Computed values

* the reaction Rh(acac)(cod)* → Rh(cod)* + acac* on Rh(211) precovered with 5.6 Al per nm², 1.78 nm² cell, acac: acetylacetonate, cod: 1,5-cyclooctadiene: r2SCAN+rVV10//rev-vdW-DF2 (remark: the same calculation in rev-vdW-DF2 missed its lab check on clean surfaces' barriers; it may split as it lands; no saddle was found on the path; the slab's lower magnetic state isn't used; the top lies below the separated reactants or products) maximum energy along the proposed reaction path, relative to the adsorbed reactant -0.01 eV
* I atom transfer from adsorbed MoO2I to the Si-terminated Mo5Si3(110) surface, leaving MoO2*: RPBE//rev-vdW-DF2 (remark: an earlier saddle may be higher; no saddle, and the path may rise further) maximum energy along the proposed reaction path, relative to the adsorbed reactant 0.08 eV
* the reaction Al(C2H5)2(Cp)* → Al(C2H5)(Cp)* + C2H5* on Al-terminated Ni2Al3(10-11): optB88-vdW//rev-vdW-DF2 (remark: the same calculation in rev-vdW-DF2 missed its lab check; an adsorbate's ring lies on the surface, and has nearly left its metal; no saddle was found on the path) maximum energy along the proposed reaction path, relative to the adsorbed reactant 0.25 eV
* reaction Ti(N(CH3)2)3(Cp)* → Ti(cyclo[CCHCHCHCH])(N(CH3)2)3* + H* on Si-terminated C54-TiSi2(111) precovered with 3.3 N(CH3)2 per nm², supercell area of 1.82 nm²: r2SCAN+rVV10//rev-vdW-DF2 (remark: the same calculation in rev-vdW-DF2 missed its lab check on clean surfaces' barriers; the barrier may be far too high, as the top wasn't joined to the reactant; no saddle, as the path falls straight to the products) maximum energy along the proposed reaction path, relative to the adsorbed reactant 2.08 eV, top of the proposed energy profile, with the gas-phase reactant as the zero of energy 1.32 eV
* reaction Ni(CH3CH(CH2)NC(CH3)NCH(CH3)CH3)(iPr-amd)* → Ni(iPr-amd)* + CH3CH(CH2)NC(CH3)NCH(CH3)CH3* on Ni/Si-terminated NiSi(010) (axes b < a < c), iPr-amd: N,N'-diisopropylacetamidinate: RPBE//rev-vdW-DF2 (remark: the surface itself rearranges; may include a sideways shift of the top layer, which this method favours; no saddle, as the path falls straight to the products) maximum energy along the proposed reaction path, relative to the adsorbed reactant 0.12 eV
* the reaction SiI2N(CH3)2* → SiIN(CH3)2* + I* on Mo/Si-terminated tetragonal MoSi2(110): r2SCAN+rVV10//rev-vdW-DF2 (remark: the same calculation in rev-vdW-DF2 missed its lab check; an adsorbate has partly split; no saddle was found on the path) maximum energy along the proposed reaction path, relative to the adsorbed reactant 0.00 eV
* SiH4* → SiH3* + H* on Ru(10-15) precovered with 5.9 Si/nm², supercell area of 1.35 nm²: r2SCAN+rVV10//rev-vdW-DF2 (remark: the same calculation in rev-vdW-DF2 missed its lab check on clean surfaces' barriers; it may split as it lands; no saddle was found on the path) maximum energy along the proposed reaction path, relative to the adsorbed reactant 0.00 eV
* Ir(CH2CHCH2)* → Ir* + CH2CHCH2* (IrSi(011), b < a < c, Si-terminated, precovered with 15.3 Si nm⁻²), supercell area of 1.57 nm²: r2SCAN+rVV10//rev-vdW-DF2 (remark: the same calculation in rev-vdW-DF2 missed its lab check on clean surfaces' barriers; the surface itself rearranges; an adsorbed state may be short-lived; the layer is metastable; no saddle was found on the path) maximum energy along the proposed reaction path, relative to the adsorbed reactant 0.72 eV, energy at the proposed path's maximum minus that of the non-interacting adsorbed products 0.37 eV
* the reaction Ti(CH3NCH2)(N(CH3)2)3* → Ti(N(CH3)2)3* + CH3NCH2* on Si/Ti-terminated Ti5Si3(0001): rev-vdW-DF2 (remark: this method missed its lab check; the program warned about an electronic state; no saddle, as the path falls straight to the products) maximum energy along the proposed reaction path, relative to the adsorbed reactant 0.04 eV
* the reaction Hf(NH2)F3* → Hf(HF)(NH)F2* on Hf/N-terminated HfN(100): r2SCAN+rVV10//rev-vdW-DF2 (remark: the same calculation in rev-vdW-DF2 missed its lab check; probably too high; no saddle, and the path may rise further) maximum energy along the proposed reaction path, relative to the adsorbed reactant 3.13 eV
* formation of Co(CO)3* and NO* from Co(CO)3(NO)* on the Al/Co-terminated (110) facet of CoAl already carrying 17.6 Co adatoms per nm², supercell area of 0.91 nm²: r2SCAN+rVV10//rev-vdW-DF2 (remark: the same calculation in rev-vdW-DF2 missed its lab check on clean surfaces' barriers; the energy of spin polarization is rev-vdW-DF2's; it may split as it lands; no saddle was found on the path; the slab's lower magnetic state isn't used) maximum energy along the proposed reaction path, relative to the adsorbed reactant 0.69 eV
* reaction AlH(CH3)2* → AlH(CH3)* + CH3* on Al-terminated γ-TiAl(110) precovered with 17.5 Al per nm², supercell area of 1.37 nm²: r2SCAN+rVV10//rev-vdW-DF2 (remark: the same calculation in rev-vdW-DF2 missed its lab check on clean surfaces' barriers; an adsorbed state may be short-lived; the barrier may be far too high, as the top wasn't joined to the reactant; no saddle, as the path falls straight to the products; the slab's lower magnetic state isn't used) maximum energy along the proposed reaction path, relative to the adsorbed reactant 0.32 eV
* reaction MoO2(acac)2* → MoO2(acac)* + acac* on Mo(110) precovered with 3.4 C2H5 per nm², 1.75 nm² cell, acac: acetylacetonate: RPBE//rev-vdW-DF2 (remark: the barrier may be far too high, as the path may not begin at the reactant's lowest pose; the barrier may be far too high, as the top wasn't joined to the reactant; no saddle, as the path falls straight to the products) maximum energy along the proposed reaction path, relative to the adsorbed reactant 0.53 eV, top of the proposed energy profile, with the gas-phase reactant as the zero of energy -0.37 eV
* reaction AlH3(N(CH3)3)* → AlH3* + N(CH3)3* on Al-terminated Al3Ti(110) precovered with 3.6 N(CH3)2 per nm², supercell area of 1.4 nm²: optB88-vdW//rev-vdW-DF2 (remark: the same calculation in rev-vdW-DF2 missed its lab check on clean surfaces' barriers; an adsorbed state may be short-lived; it may split as it lands; getting through the layer probably has a higher barrier; no saddle, as the path falls straight to the products) maximum energy along the proposed reaction path, relative to the adsorbed reactant 0.04 eV
* detachment of CH2CHCH from surface-bound Co(CH2CHCH), with both CH2CHCH and Co staying adsorbed, on Co/Si-terminated CoSi2(110): r2SCAN+rVV10//rev-vdW-DF2 (remark: the same calculation in rev-vdW-DF2 missed its lab check; the barrier may be far too high, as the top wasn't joined to the reactant; no saddle, as the path falls straight to the products) maximum energy along the proposed reaction path, relative to the adsorbed reactant 0.42 eV
* reaction Zn(N(CH3)2)(C2H5)* → Zn(C2H5)* + N(CH3)2* on W(110): rev-vdW-DF2 (remark: this method missed its lab check; no saddle, as the path falls straight to the products) maximum energy along the proposed reaction path, relative to the adsorbed reactant 0.02 eV
* reaction Al(C2H5)(MeCp)* → Al(C2H5)* + (MeCp)* on Al-terminated D023-ZrAl3(110): optB88-vdW//rev-vdW-DF2 (remark: the same calculation in rev-vdW-DF2 missed its lab check; no saddle, as the path falls straight to the products; the top lies below the separated reactants or products) maximum energy along the proposed reaction path, relative to the adsorbed reactant -0.05 eV
* reaction Al(hfac)(CH3)2* → Al(CH3)2* + hfac* on Al/Cu-terminated θ-CuAl2(101), hfac: hexafluoroacetylacetonate: rev-vdW-DF2 (remark: this method missed its lab check; no saddle, and the path may rise further) maximum energy along the proposed reaction path, relative to the adsorbed reactant 0.82 eV, top of the proposed energy profile, with the gas-phase reactant as the zero of energy -0.94 eV
* decomposition of surface-bound SiH2I2 to surface-bound SiHI2 and H on Si-terminated MnP-type RhSi(011) (b < a < c) bearing a Cl precoverage of 8.8 per nm², supercell area of 1.58 nm²: rev-vdW-DF2 (remark: this method missed its lab check on clean surfaces' barriers; no saddle, and the path may rise further) maximum energy along the proposed reaction path, relative to the adsorbed reactant 0.51 eV, energy at the proposed path's maximum minus that of the non-interacting adsorbed products 1.42 eV
* SiH2Cl2* → SiH2Cl* + Cl* over Si-terminated TaSi2(10-12) in the presence of 7.9 CH3 per nm², supercell area of 1.53 nm²: RPBE//rev-vdW-DF2 (remark: the surface itself rearranges; an adsorbed state may be short-lived; it may split as it lands; the layer has a lower arrangement that the search missed; the layer rearranges into a higher form than its reference, and a lower one may exist; the barrier may be far too high, as the top wasn't joined to the reactant; no saddle, as the path falls straight to the products; further bonds break past the saddle; the reactant is unbound in this method, so this means little) maximum energy along the proposed reaction path, relative to the adsorbed reactant 3.13 eV
* Ta(CH3O)5(NH2)(ads) → Ta(CH3O)4(NH2)(ads) + CH3O(ads) on ε-TaN(10-11) (N termination): optB88-vdW//rev-vdW-DF2 (remark: the same calculation in rev-vdW-DF2 missed its lab check; an earlier saddle may be higher; no saddle was found on the path) maximum energy along the proposed reaction path, relative to the adsorbed reactant 0.05 eV
* reaction Zr(MeCp)(CH3)* → Zr(CH3)* + (MeCp)* on Si-terminated ZrSi2(021) (axes c < a < b): optB88-vdW//rev-vdW-DF2 (remark: the same calculation in rev-vdW-DF2 missed its lab check; no saddle was found on the path) maximum energy along the proposed reaction path, relative to the adsorbed reactant 1.76 eV
* the reaction SiH2(CH3)2* → SiH(CH3)2* + H* on Ni(111): RPBE//rev-vdW-DF2 (remark: it probably has a faster way to split; no saddle was found on the path; the reactant is unbound in this method, so this means little) maximum energy along the proposed reaction path, relative to the adsorbed reactant 0.01 eV
* Cl–H bond cleavage in HCl* on Si-terminated NbSi2(10-12) precovered to 13.7 O per nm², supercell area of 1.53 nm²: rev-vdW-DF2 (remark: this method missed its lab check on clean surfaces' barriers; the surface itself rearranges; the layer rearranges into a lower form than its reference; an adsorbed state may be short-lived; only a state on top of the layer, and a chemisorbed one may have been missed; the layer has a lower arrangement that the search missed; counts from the reactant's rearranged layer; the top may be too high, as its layer is in a higher form than the reactant's; may include a further rebuilding of the surface; a lower path, on which other bonds change too, may exist; no saddle, as the path falls straight to the products) maximum energy along the proposed reaction path, relative to the adsorbed reactant 0.11 eV
* AlH(CH3)2* → AlH(CH3)* + CH3* over Al3Sc(111) terminated by Al and Sc, Br precoverage 8.6 nm⁻², supercell area of 1.16 nm²: optB88-vdW//rev-vdW-DF2 (remark: the same calculation in rev-vdW-DF2 missed its lab check on clean surfaces' barriers; no saddle, and the path may rise further) maximum energy along the proposed reaction path, relative to the adsorbed reactant 1.80 eV, top of the proposed energy profile, with the gas-phase reactant as the zero of energy 0.92 eV
* Ni(CO)4* → Ni(CO)3* + CO* on Al-terminated NiAl(100): r2SCAN+rVV10//rev-vdW-DF2 (remark: the same calculation in rev-vdW-DF2 missed its lab check; it probably has a faster way to split; no saddle, as the path falls straight to the products) maximum energy along the proposed reaction path, relative to the adsorbed reactant 0.05 eV, top of the proposed energy profile, with the gas-phase reactant as the zero of energy -2.38 eV
* MoO2Cl2(ads) → MoO2Cl(ads) + Cl(ads) on Mo3Si(110) (Si termination, Si precoverage 8.9 nm⁻²), supercell area of 1.35 nm²: optB88-vdW//rev-vdW-DF2 (remark: the same calculation in rev-vdW-DF2 missed its lab check on clean surfaces' barriers; an adsorbed state may be short-lived; no saddle, as the path falls straight to the products) maximum energy along the proposed reaction path, relative to the adsorbed reactant 0.18 eV